Calculated properties

- Sn on Mo's site in amorphous Mo2C, mean over sites: r2SCAN meta-GGA (remark: not checked against measurements; a learned potential made the glass) substitution energy (against bulk Sn and bulk Mo) 1.35 eV
- reduction half-reaction [WO₂F₂(H₂O)₂] + H⁺ + e⁻ ⇌ [WOF₂(OH)(H₂O)₂] in aqueous solution: r²SCAN-D4/SMD//B3LYP-D4 with no outer waters (remark: the same calculation in ωB97M-V/SMD missed its lab check; the method's mean absolute error on like measurements is 0.26 V) standard reduction potential vs SHE -0.84 V
- free-standing ZrO₂ slab (parent phase: antipolar orthorhombic Pbca, orientation: (001), cation layers: 2), indices based on a 10.1 × 5.3 × 5.1 Å unit cell, bare surfaces: r²SCAN on r²SCAN+rVV10 geometries (remark: not checked against measurements; the film left that phase as it relaxed, and what it became depends on the search) excess energy per surface area (mean of both faces, relative to the crystal) 1.197 J/m², energy relative to the bulk monoclinic (P21/c) phase 1029.2 meV per cation
- amorphous multicomponent oxide with In, Ga and Zn cations in a mole ratio of 3:1:1, In atom (bonded to 6 O; 3.54 Å from the defect) at an O vacancy holding one H (charge -1; as H on metal; the missing O was bonded to 3 In and 1 Zn; nearest metals In at 2.0 Å, Zn at 2.2 Å, In at 2.3 Å, In at 2.3 Å and Ga at 3.0 Å): HSE06 on r²SCAN geometries (remark: such values missed their lab check, which had only other elements; a learned potential made the glass; it may ionize in a larger cell; metals trap two of the electrons, and in HSE06 such forms are almost never as stable as charge +1; includes a lasting rearrangement of the glass) quadrupole coupling C_Q of ¹¹⁵In -120 MHz
- NH₂/NH-terminated β-Si₃N₄(0001) (6.0 NH₂ nm⁻², 6.0 NH nm⁻²), band of the C-C stretch of CH3 bonded to C (mixed with the Si-N stretch of NH bonded to Hf and Si; N-C stretch of CH2 bonded to C and N; the lower in wavenumber of 2 such; one mode per cell) at the reacting site before the step N-Hf(NH2)(NEtMe)2* + NH3 → N-Hf(NH2)2(NEtMe)* + HNEtMe (earlier: Hf(NEtMe)4 binds at N-H and loses NEtMe as HNEtMe, then NH3 replaces the grafted group's NEtMe with NH2, releasing HNEtMe), cell covering 1.5 square nanometres: r²SCAN+rVV10 (remark: such values missed their lab check in r2SCAN+rVV10) harmonic wavenumber 884 cm-1, harmonic wavenumber with D in place of H 727 cm-1
- CH₃CH(CH₃)OH(ads) → CH₃CH(CH₃)O(ads) + H(ads) on Rh(111) at a F precoverage of 9.9 nm⁻², 1.01 nm² of surface per periodic cell: harmonic transition-state theory on r²SCAN+rVV10//rev-vdW-DF2 (remark: the same calculation in rev-vdW-DF2 missed its lab check on clean surfaces' barriers; any barrier to entering the layer is left out; the slab's lower magnetic state isn't used; may be too fast, as any rise to the separated fragments isn't counted) log10 of the reaction probability per collision from the gas (300 °C, if the layer doesn't block it) -3.1
- amorphous In-Ga-Zn oxide (In:Ga:Zn = 3:2:1), O atom (bonded to 2 In and 2 Ga; 3.92 Å from the defect) at interstitial H (charge -1; as a hydroxyl; nearest metals Ga at 2.4 Å, Ga at 2.5 Å, In at 2.6 Å, In at 2.9 Å and Ga at 3.3 Å): r2SCAN meta-GGA (remark: not checked against measurements; a learned potential made the glass; metals trap two of the electrons, and in HSE06 such forms are almost never as stable as charge +1; without the cell's charged background, about 0.2 eV higher per unit of positive charge; with the core hole its sign may differ) initial-state O 1s binding-energy shift (relative to its element's mean in the defect-free film) 0.41 eV, initial-state O 1s binding-energy shift (relative to the same atom without the defect) 0.07 eV
- Mo in Im-3m, ordered alloy with Rh on 1 of 16 Mo sites, neutral Mo15Rh cell of symmetry Pm-3m: DFT (PBEsol) mean lattice constant a (of the host's cell) 3.125 Å
- GaN, Mg_{Ga}-Cd_{Ga} pair, charge -1, spin 1/2, about Cs symmetry, nucleus: Cd with 4 N at 2.14 to 2.25 Å, part of the defect, 2.25 Å from the atom with the most spin: r²SCAN on HSE06 geometries (remark: the isotropic part lacks core polarization) isotropic ¹¹¹Cd hyperfine coupling a 340 MHz, axial ¹¹¹Cd hyperfine coupling b (A∥ = a + 2b) -45.1 MHz
- CdF2(111), reaction Cd* + 2 F* + 2 HCl(g) → Cd vacancy + CdCl2(g) + 2 HF(g) at a top Cd atom (originally bonded to 7 F), 1.50 nm² cell: HSE06-D3(BJ)//r²SCAN+rVV10 (remark: r2SCAN+rVV10 missed its lab check on which materials etch) overall reaction energy per atom removed 2.38 eV
- Sn(NMe2)4 adsorbed on hydroxylated wurtzite ZnO(10-10), with 3.0 terminal OH, 3.0 bridging OH and 3.0 H2O per nm², coverage 0.75 per nm², intact: ωB97M-V//r²SCAN+rVV10 (remark: not checked against measurements; at best metastable, as a reacted form is lower in r2SCAN+rVV10) adsorption energy (negative if bound) -1.14 eV
- Al/Al(111), single adatom at a B-type step with alternating Al and Ge edge atoms: r²SCAN+rVV10 (remark: this method missed its lab check on metal adatoms; the adatom is metastable, as it's lower once it enters or rearranges the surface; the added element's arrangement is assumed) adsorption energy at the step's foot, from the free atom (negative if bound) -3.363 eV
- clean AlN(101̄0) surface, surface Al atom (bonded to 3 N, and to I of the adsorbate; level with the adsorbate-free surface's top heavy atom) beside reacted SiH2I2 (split into H2ISi (on Al and N) and I (on Al)), adsorbate coverage of 1.08 per nm²: r²SCAN on r²SCAN+rVV10 geometries (remark: other products may be lower) Bader charge of Al (ground state) 2.37 e, Bader charge of Al (with the core hole, counting its charge) 2.39 e
- Re diffusion along the Σ7 (21-30)[0001] symmetric tilt grain boundary in hcp Ru: r2SCAN meta-GGA (remark: this method missed its lab check) migration barrier of the pair of substitutional Re and a vacancy on Ru sites (along [0001]) 1.71 eV, migration barrier of the pair of substitutional Re and a vacancy on Ru sites (along [4-510]) 2.36 eV, migration barrier of the Re interstitial or interstitialcy (along [0001]) 1.11 eV
- hexagonal BN, Asᵢ defect: DD-RSH-CAM (remark: a lower state may be missing; this method missed its lab check) transition level above valence band (-1/-3) 5.39 eV, transition level below conduction band (-1/-3) 1.34 eV
- Ga_Hf defect near the interface between amorphous HfO₂ and the amorphous InGa₃Zn₂O₈ beneath it, layer: amorphous HfO₂, distance from interface 2: 5.8 Å, bonded atoms: 7 O: r2SCAN meta-GGA (remark: one site in one model; one charge is only metastable; the glass itself may hold the carrier; includes a wider rearrangement of the stack; the same calculation in HSE06 missed its lab check) transition level above valence band of amorphous InGa3Zn2O8 (0/-1) -0.39 eV
- Cl-terminated Ge(110), reaction SiH4(g) + Cl* → SiH3* + HCl(g) (exchange with a surface group; the two bonds swap partners) at a surface Ge atom, cell cross-section 1.36 nm² parallel to the surface: transition-state theory on ωB97M-V//r²SCAN+rVV10 with a CCSD(T) cluster correction (remark: not checked against measurements; includes the strain of a crowded layer) log10 of the rate of crossing the barrier in s⁻¹ (from the gas at 1 Torr, per free site, 300 °C) -20.5, log10 of the rate of crossing the barrier in s⁻¹ (from the gas at 1 Torr, per free site, 400 °C) -17.0, log10 of the rate of crossing the barrier in s⁻¹ (from the gas at 1 Torr, per free site, 500 °C) -14.4, log10 of the rate constant of crossing the barrier in s⁻¹ (from the adsorbed state, 300 °C) -13.9, log10 of the rate constant of crossing the barrier in s⁻¹ (from the adsorbed state, 400 °C) -10.3
- orthorhombic Hf0.5Zr0.5O2 between TiN(111) electrodes, interstitial N (1.4 Å outside the electrode's outer plane that the polarization points towards; nearest its centre are N at 0.0 Å, Ti at 2.1 Å and Ti at 2.2 Å) in a stack: PBEsol on r²SCAN geometries (remark: atoms' shifts narrowly missed their lab check; one small model of the interface; the stack's own moments are left out) initial-state O 1s binding-energy shift caused by the defect (one atom 3.6 Å from the defect's centre) 0.02 eV
- the gas-phase ligand exchange PtH3F3 + SiH4 → PtH4F2 + SiH3F: PBE0-D3(BJ)//ωB97X-D3(BJ) (remark: not checked against measurements; a species has a lower, rearranged form; strong spin-orbit coupling is left out; a species is a high-lying triplet, not what would really form) reaction enthalpy at 298 K -216.0 kJ/mol
- TiSi2 in Cmcm, free-standing 1.04 nm diameter [100] nanowire, 21 atoms per repeat, as Ti7Si14, 300 K, current along the wire: PBEsol on rescaled r²SCAN geometries (remark: not checked against measurements) ballistic conductance 5.80 G₀, ballistic conductance per cross-sectional area 0.539 ×10¹⁵ S/m², ratio to the bulk's ballistic conductance per area 1.42, ratio to the bulk's conductivity (at the same constant relaxation time) 1.09
- otherwise hydrogen-covered (110) surface of silicon, reaction PH2* + H* → PH* + H2(g) (elimination from an adsorbed fragment; the group's H leaves with the other site's H) at two bonded surface atoms (Ge-PH2 and Ge-H), calculated in a cell of 1.25 square nanometers: r²SCAN+rVV10 (remark: not checked against measurements) reaction energy (to the separated products, at the best site found) 1.53 eV
- amorphous multicomponent oxide with In, Ga and Zn cations in a mole ratio of 1:4:1, Zn atom (bonded to 4 O; to 5 O without the defect; 1.99 Å from the defect) at an O vacancy (charge +2; the missing O was bonded to 2 Ga and 1 Zn; nearest metals Zn at 2.0 Å, Ga at 2.3 Å, Ga at 2.6 Å, In at 3.0 Å and Ga at 3.7 Å): r2SCAN meta-GGA (remark: such values missed their lab check; a learned potential made the glass; includes a lasting rearrangement of the glass) quadrupole coupling C_Q of ⁶⁷Zn -15.5 MHz, field-gradient asymmetry η 0.46
- amorphous multicomponent oxide with In, Ga and Zn cations in a mole ratio of 1:1:2, O atom (of a hydroxyl; neighbours Zn at 1.94 Å (which has 4 O), Zn at 2.14 Å (5 O), Zn at 2.16 Å (4 O); H at 0.967 Å; 0.97 Å from the defect) at interstitial H (charge +1; as a hydroxyl; nearest metals Zn at 2.5 Å, Zn at 2.6 Å, Zn at 2.6 Å, Zn at 2.9 Å and Zn at 3.0 Å): r²SCAN with a full core hole (remark: such values missed their lab check; a learned potential made the glass; includes a lasting rearrangement of the glass) shift of the onset of the O K-edge absorption (relative to the same atom without the defect) 1.15 eV, shift of the centroid of the O K-edge absorption (relative to the same atom without the defect) 1.07 eV
- N vacancy with added O near the interface of Si₃N₄ on the polar faces of GaN, 6.0 Å deep in GaN, interface 2, N-face (0001̄) GaN/Si₃N₄: HSE06 hybrid DFT (remark: one site in one model; shallow levels aren't counted) stable charge across the gap of GaN 1 e
- interstitial H near the interface of SiO2 on 4H-SiC(11-20), 4.3 Å into the amorphous SiO2 from interface 1, bonded to 1 O at charge +1, bonded to 1 Si at charge -1, Fermi level at the VBM of 4H-SiC, against H2 molecules: r2SCAN meta-GGA (remark: one site in one model; its rebonding leaves an atom further out short of a bond; the H stays a proton, with its electrons on the stack's own atoms; not checked against measurements) formation energy (charge 0) 1.85 eV
- adsorbate-free Ir(111), reaction OMe* → O* + CH3* (ligand's decomposition on a metal; following MeOH → OMe* + H), cell cross-section 1.02 nm² parallel to the surface: transition-state theory on rev-vdW-DF2//r²SCAN+rVV10 (remark: not checked against measurements) log10 of the rate constant of crossing the barrier in s⁻¹ (from the start of the path, 100 °C) -4.5, log10 of the rate constant of crossing the barrier in s⁻¹ (from the start of the path, 200 °C) -0.8, log10 of the rate constant of crossing the barrier in s⁻¹ (from the start of the path, 300 °C) 1.6, log10 of the rate constant of crossing the barrier in s⁻¹ (from the start of the path, 400 °C) 3.4
- Cu₂O in Pn3̄m, #224, Hᵢ-Cl_{O} pair, charge state 0: r2SCAN meta-GGA (remark: such values missed their lab check, which had only other elements) initial-state Cu 2p binding-energy shift from the perfect crystal (one atom 1.9 Å from the defect's centre) -0.58 eV, initial-state Cu 2p binding-energy shift from the perfect crystal (one atom 2.2 Å from the defect's centre) -0.11 eV, initial-state Cu 2p binding-energy shift from the perfect crystal (one atom 2.3 Å from the defect's centre) -0.11 eV, initial-state Cu 2p binding-energy shift from the perfect crystal (one atom 2.5 Å from the defect's centre) 0.36 eV, initial-state Cu 2p binding-energy shift from the perfect crystal (one atom 3.2 Å from the defect's centre, the lower in value of 2 sorts there) 0.35 eV, initial-state Cu 2p binding-energy shift from the perfect crystal (one atom 3.2 Å from the defect's centre, the higher in value of 2 sorts there) 0.54 eV
- Al₂SbAs in P4̄m2, #115, Arᵢ defect, ordered alloy: HSE06 hybrid DFT (remark: the carriers may be the host's own; a charge may not be stable; a lower state may be missing; a further charge may be stable; this method missed its lab check) highest stable charge 2 e, lowest stable charge 0.00 e
- monoclinic HfO₂ in P2₁/c, #14, Os_{Hf} defect, charge +3, spin 1/2, about C1 symmetry, nucleus: O with 1 Os at 1.95 Å and 3 Hf at 2.23 to 2.37 Å, 1.95 Å from the atom with the most spin: r²SCAN on HSE06 geometries quadrupole coupling eQVzz/h of ¹⁷O -6.04 MHz, net spin on the atom (in its Voronoi cell) 0.047 electrons
- reactant complex of the gas-phase abstraction Ti(CH3)2Cp2 + CH3 → Ti(CH2)(CH3)Cp2 + CH4, S = 1/2: ωB97M-V//ωB97X-D3(BJ) (remark: not checked against measurements) enthalpy at 298 K relative to the separated reactants -4.3 kJ/mol
- gaseous WOCl4(SMe2), name: tetrachloro(dimethyl sulfide)oxotungsten: binary-encounter-Bethe (BEB) theory on G0W0 levels//ωB97X-D3(BJ) (remark: not checked against measurements) peak total electron-impact ionization cross section 29.9 Å², electron energy at the peak of the ionization cross section 71 eV
- rhombohedral BaTiO₃, Pd_{Ti} defect: HSE06 hybrid DFT (remark: this charge state isn't settled) distance from the Pd atom to its nearest neighbour, O (charge -3) 2.19 Å, displacement of the Pd atom from the lattice site (charge -3) 0.11 Å